Calculated properties

Compound  System  Method  Remark  Result
wet-etch step in which water cleaves the Ti-O bond of TiF<sub>3</sub>-OSi(OH)<sub>3</sub> (cluster model of Ti silicate)  3 further explicit waters, in pure water, hydrolysis  ωB97M-V/C-PCM//B3LYP-D4  this method missed its lab check; no saddle was found, so a constrained structure stands in for it; includes the metal's uptake of water; the metal may hold too few waters; forms with a further bridge, which can be much lower, were left out  ΔG(separated reactants → TS) at 25 °C for Ti–O rupture -6.1 kJ/mol
H<sub>2</sub>O<sub>2</sub>/HCl oxidation of the Ge-H bond in the SiGe cluster model GeH<sub>2</sub>(SiH<sub>3</sub>)-H, in water  3 further explicit waters, etchant at 1 mol/L, its parts already together, one-step oxidation  ωB97M-V/SMD//B3LYP-D4  this method missed its lab check; probably too high, as this functional overestimates saddles with a long O-O bond  G(TS) − G(separated reactants) at 25 °C for forming Ge-O and H-O while breaking Ge-H and O-O 129.7 kJ/mol
the aqueous cleavage of the Ga-O bond of Ga(OH)2(H2O)-OZn(OH)(H2O)2 (a cluster model of an oxide of In, Ga, Zn or Sn, such as IGZO or ITO) by water  3 further explicit waters, in pure water, hydrolysis  PBE0-D3(BJ)/SMD//B3LYP-D4  this method missed its lab check; includes the metal's uptake of water; the metal may hold too few waters; forms with a further bridge, which can be much lower, were left out  ΔG(separated reactants → TS) at 25 °C for Ga–O rupture 37.7 kJ/mol
the aqueous oxidation of the Ge-H bond of GeH2(SiH3)-H (a cluster model of SiGe) by H2SO5  3 further explicit waters, etchant at 1 mol/L, its parts already together, one-step oxidation  ωB97M-V/C-PCM//B3LYP-D4  this method missed its lab check; probably too high, as this functional overestimates saddles with a long O-O bond  transition-state Gibbs free energy relative to separated reactants, Ge-O and H-O formation, Ge-H and O-O cleavage and H transfer at 25 °C 148.6 kJ/mol